CoInSn₂Te (P4/mmm, no. 123); r2SCAN+rVV10; percentage of solar radiation absorbed by an opaque slab 44 %; VLT (10 nm film) 10 %; width of the photon-energy range with hyperbolic dispersion 0.00 eV; mean imaginary dielectric constant ε₂ due to interband transitions at wavelengths of 800 to 2500 nm 14